Relaxed structures from a DFT study of these cases:
- the etch step (*GeCl)(*Si)2SiCl + Cl(g) → (*GeCl)(*Si)SiCl2 + *Si• (Cl• breaking the Si-Si back bond) on Si0.5Ge0.5(100)-(2×1), with one Cl on each dimer atom
- the etch step Cl(g) → Cl (on its neighbour Si), with none of the surface's bonds parted (the first reaction of Cl• near the Si-Si back bond of (*GeCl)(*Si)2SiCl) on Si0.5Ge0.5(100)-(2×1), with one Cl on each dimer atom

They can include metastable forms and reference structures, such as a clean host or a free molecule. Learned potentials proposed many of the starting structures, and made any amorphous part.

A slab (Cl9Ge28H16Si28, net moment 1 μB), relaxed in r2SCAN+rVV10 with the first 32 atoms held:
81
Lattice="11.0667 0 0 0 11.0667 0 0 0 27.5" pbc="T T F"
H 3.596 0.844 6.008
H 9.13 0.837 6.005
H 4.705 1.918 6.013
H 10.255 1.961 6.027
H 0.814 3.578 6.035
H 6.37 3.603 6.013
H 1.926 4.693 6.019
H 7.489 4.716 6.039
H 9.122 6.337 6.039
H 3.593 6.367 6
H 4.722 7.495 6.027
H 10.248 7.492 6.04
H 0.82 9.111 6.042
H 6.348 9.117 6.04
H 1.931 10.231 6.012
H 7.464 10.232 6.009
Ge 2.767 0 6.954
Ge 8.3 0 6.954
Si 0 2.767 6.954
Ge 5.533 2.767 6.954
Ge 2.767 5.533 6.954
Si 8.3 5.533 6.954
Si 0 8.3 6.954
Si 5.533 8.3 6.954
Si 1.383 1.383 8.337
Ge 6.917 1.383 8.337
Si 4.15 4.15 8.337
Ge 9.683 4.15 8.337
Si 1.383 6.917 8.337
Si 6.917 6.917 8.337
Ge 4.15 9.683 8.337
Ge 9.683 9.683 8.337
Si 2.725 2.804 9.668
Si 0.048 5.513 9.698
Ge 5.537 5.532 9.718
Ge 2.754 8.28 9.734
Si 8.258 8.302 9.682
Si 5.547 11.048 9.711
Ge 0.001 0.044 9.757
Ge 8.331 2.743 9.78
Ge 4.115 1.383 10.987
Ge 9.656 6.895 10.985
Si 1.366 4.125 11.121
Si 6.938 4.162 11.062
Si 1.401 9.702 11.057
Si 9.714 1.4 11.216
Ge 4.164 6.924 11.209
Ge 6.905 9.665 11.158
Ge 5.539 2.773 12.369
Si 8.28 5.54 12.376
Ge 11.055 8.318 12.359
Si 2.77 11.055 12.373
Si 0.032 2.766 12.566
Ge 2.731 5.49 12.587
Si 5.538 8.307 12.632
Ge 8.336 11.064 12.618
Si 1.439 1.3 13.821
Si 6.97 6.846 13.849
Si 4.104 9.773 13.847
Ge 6.829 1.414 13.934
Ge 4.221 4.1 13.93
Ge 9.652 4.227 13.864
Ge 1.29 6.959 13.911
Si 9.771 9.62 13.891
Si 5.008 0.448 15.139
Ge 3.267 2.191 15.113
Ge 7.76 3.325 15.135
Si 6.037 5.095 15.126
Ge 8.814 7.776 15.093
Ge 2.258 8.861 15.091
Si 0.493 10.599 15.063
Si 10.55 6.032 15.151
Cl 10.991 0.064 16.973
Cl 5.556 5.623 17.041
Cl 2.683 2.712 17.119
Cl 11.016 5.538 17.076
Cl 8.257 8.32 17.108
Cl 2.763 8.351 17.12
Cl 5.474 10.998 17.058
Cl 8.277 2.845 17.176
Cl 1.61 11.016 19.274

A slab (Cl9Ge28H16Si28, net moment 1 μB), relaxed in r2SCAN+rVV10 with the first 32 atoms held:
81
Lattice="11.0667 0 0 0 11.0667 0 0 0 27.5" pbc="T T F"
H 3.596 0.844 6.008
H 9.13 0.837 6.005
H 4.705 1.918 6.013
H 10.255 1.961 6.027
H 0.814 3.578 6.035
H 6.37 3.603 6.013
H 1.926 4.693 6.019
H 7.489 4.716 6.039
H 9.122 6.337 6.039
H 3.593 6.367 6
H 4.722 7.495 6.027
H 10.248 7.492 6.04
H 0.82 9.111 6.042
H 6.348 9.117 6.04
H 1.931 10.231 6.012
H 7.464 10.232 6.009
Ge 2.767 0 6.954
Ge 8.3 0 6.954
Si 0 2.767 6.954
Ge 5.533 2.767 6.954
Ge 2.767 5.533 6.954
Si 8.3 5.533 6.954
Si 0 8.3 6.954
Si 5.533 8.3 6.954
Si 1.383 1.383 8.337
Ge 6.917 1.383 8.337
Si 4.15 4.15 8.337
Ge 9.683 4.15 8.337
Si 1.383 6.917 8.337
Si 6.917 6.917 8.337
Ge 4.15 9.683 8.337
Ge 9.683 9.683 8.337
Si 2.725 2.805 9.669
Si 0.047 5.513 9.698
Ge 5.536 5.533 9.718
Ge 2.753 8.281 9.735
Si 8.259 8.299 9.683
Si 5.546 11.048 9.709
Ge 0.002 0.044 9.757
Ge 8.331 2.744 9.779
Ge 4.114 1.381 10.987
Ge 9.66 6.895 10.989
Si 1.365 4.127 11.123
Si 6.937 4.164 11.061
Si 1.4 9.702 11.058
Si 9.715 1.403 11.214
Ge 4.162 6.923 11.209
Ge 6.903 9.664 11.154
Ge 5.535 2.778 12.368
Si 8.278 5.539 12.379
Ge 11.055 8.321 12.363
Si 2.769 11.056 12.375
Si 0.035 2.764 12.569
Ge 2.728 5.492 12.592
Si 5.535 8.309 12.629
Ge 8.34 11.06 12.608
Si 1.436 1.294 13.824
Si 6.969 6.852 13.846
Si 4.101 9.768 13.847
Ge 6.828 1.406 13.92
Ge 4.216 4.098 13.937
Ge 9.661 4.234 13.87
Ge 1.294 6.966 13.917
Si 9.775 9.63 13.889
Si 5.01 0.446 15.134
Ge 3.264 2.184 15.121
Ge 7.748 3.33 15.119
Si 6.03 5.108 15.124
Ge 8.809 7.79 15.087
Ge 2.245 8.881 15.095
Si 0.478 10.609 15.082
Si 10.546 6.05 15.155
Cl 11.037 0.084 16.982
Cl 5.555 5.631 17.041
Cl 5.495 10.997 17.05
Cl 2.693 2.69 17.137
Cl 10.983 5.55 17.078
Cl 8.25 8.333 17.101
Cl 2.757 8.391 17.135
Cl 8.113 2.765 17.201
Cl 10.15 2.785 19.046

A slab (Cl9Ge28H16Si28, net moment 1 μB), relaxed in r2SCAN+rVV10 with the first 32 atoms held:
81
Lattice="11.0667 0 0 0 11.0667 0 0 0 27.5" pbc="T T F"
H 3.596 0.844 6.008
H 9.13 0.837 6.005
H 4.705 1.918 6.013
H 10.255 1.961 6.027
H 0.814 3.578 6.035
H 6.37 3.603 6.013
H 1.926 4.693 6.019
H 7.489 4.716 6.039
H 9.122 6.337 6.039
H 3.593 6.367 6
H 4.722 7.495 6.027
H 10.248 7.492 6.04
H 0.82 9.111 6.042
H 6.348 9.117 6.04
H 1.931 10.231 6.012
H 7.464 10.232 6.009
Ge 2.767 0 6.954
Ge 8.3 0 6.954
Si 0 2.767 6.954
Ge 5.533 2.767 6.954
Ge 2.767 5.533 6.954
Si 8.3 5.533 6.954
Si 0 8.3 6.954
Si 5.533 8.3 6.954
Si 1.383 1.383 8.337
Ge 6.917 1.383 8.337
Si 4.15 4.15 8.337
Ge 9.683 4.15 8.337
Si 1.383 6.917 8.337
Si 6.917 6.917 8.337
Ge 4.15 9.683 8.337
Ge 9.683 9.683 8.337
Si 2.726 2.793 9.663
Si 0.04 5.519 9.696
Ge 5.537 5.532 9.719
Ge 2.754 8.279 9.735
Si 8.271 8.3 9.675
Si 5.541 11.056 9.709
Ge 11.064 0.048 9.762
Ge 8.329 2.745 9.786
Ge 4.104 1.377 11.004
Ge 9.667 6.91 11.004
Si 1.345 4.102 11.093
Si 6.935 4.166 11.073
Si 1.401 9.701 11.057
Ge 6.93 9.685 11.126
Si 9.711 1.402 11.229
Ge 4.165 6.924 11.209
Ge 5.531 2.773 12.381
Si 8.282 5.55 12.384
Ge 0.006 8.337 12.388
Si 2.759 11.034 12.394
Ge 2.711 5.454 12.537
Ge 8.333 0.001 12.633
Si 0.026 2.768 12.581
Si 5.577 8.33 12.58
Si 1.445 1.293 13.835
Si 6.966 6.881 13.83
Si 4.17 9.773 13.808
Ge 4.184 4.105 13.919
Ge 9.625 4.228 13.894
Ge 1.282 6.896 13.88
Si 9.774 9.618 13.914
Ge 6.832 1.438 13.963
Ge 2.511 8.608 15.048
Si 5.012 0.451 15.142
Ge 3.266 2.188 15.126
Ge 7.663 3.42 15.146
Si 5.969 5.165 15.081
Ge 8.807 7.778 15.107
Si 10.54 6.03 15.163
Si 0.055 11.039 15.215
Cl 9.815 1.313 16.06
Cl 3.266 7.875 16.927
Cl 0.885 10.272 16.947
Cl 5.571 5.634 17.025
Cl 2.66 2.676 17.144
Cl 11.033 5.553 17.088
Cl 8.268 8.356 17.12
Cl 5.457 10.983 17.065
Cl 7.873 3.241 17.305

A slab (Cl9Ge28H16Si28, net moment 1 μB), relaxed in r2SCAN+rVV10 with the first 32 atoms held:
81
Lattice="11.0667 0 0 0 11.0667 0 0 0 27.5" pbc="T T F"
H 3.596 0.844 6.008
H 9.13 0.837 6.005
H 4.705 1.918 6.013
H 10.255 1.961 6.027
H 0.814 3.578 6.035
H 6.37 3.603 6.013
H 1.926 4.693 6.019
H 7.489 4.716 6.039
H 9.122 6.337 6.039
H 3.593 6.367 6
H 4.722 7.495 6.027
H 10.248 7.492 6.04
H 0.82 9.111 6.042
H 6.348 9.117 6.04
H 1.931 10.231 6.012
H 7.464 10.232 6.009
Ge 2.767 0 6.954
Ge 8.3 0 6.954
Si 0 2.767 6.954
Ge 5.533 2.767 6.954
Ge 2.767 5.533 6.954
Si 8.3 5.533 6.954
Si 0 8.3 6.954
Si 5.533 8.3 6.954
Si 1.383 1.383 8.337
Ge 6.917 1.383 8.337
Si 4.15 4.15 8.337
Ge 9.683 4.15 8.337
Si 1.383 6.917 8.337
Si 6.917 6.917 8.337
Ge 4.15 9.683 8.337
Ge 9.683 9.683 8.337
Si 2.723 2.81 9.665
Si 0.039 5.529 9.697
Ge 5.53 5.535 9.718
Ge 2.74 8.284 9.734
Si 8.265 8.3 9.687
Si 5.563 11.039 9.711
Ge 0.001 0.041 9.76
Ge 8.335 2.729 9.773
Ge 4.12 1.379 10.962
Si 6.936 4.148 11.036
Ge 9.663 6.911 11.01
Si 1.365 4.148 11.106
Si 1.381 9.691 11.072
Si 9.72 1.396 11.225
Ge 4.146 6.93 11.204
Ge 6.931 9.665 11.178
Ge 5.54 2.763 12.345
Si 8.268 5.518 12.351
Ge 11.05 8.327 12.425
Si 2.766 11.058 12.35
Si 0.035 2.789 12.544
Ge 2.711 5.505 12.598
Si 5.523 8.309 12.618
Ge 8.374 11.057 12.668
Si 1.47 1.347 13.739
Si 6.917 6.794 13.797
Si 4.106 9.8 13.826
Ge 6.833 1.416 13.921
Ge 4.212 4.089 13.893
Ge 9.649 4.231 13.854
Ge 1.284 6.966 13.978
Si 9.769 9.588 13.997
Si 5.004 0.474 15.123
Ge 3.261 2.195 15.086
Ge 7.757 3.32 15.118
Si 6.018 5.055 15.107
Ge 8.698 7.723 15.074
Ge 2.348 8.854 15.144
Si 10.504 6.025 15.186
Si 0.278 10.093 15.708
Cl 0.031 0.93 16.475
Cl 7.745 8.272 16.947
Cl 3.245 8.139 16.981
Cl 5.445 0.017 17.065
Cl 2.814 2.798 17.114
Cl 10.956 5.385 17.075
Cl 5.559 5.469 17.051
Cl 8.192 2.855 17.184
Cl 10.947 8.935 17.373
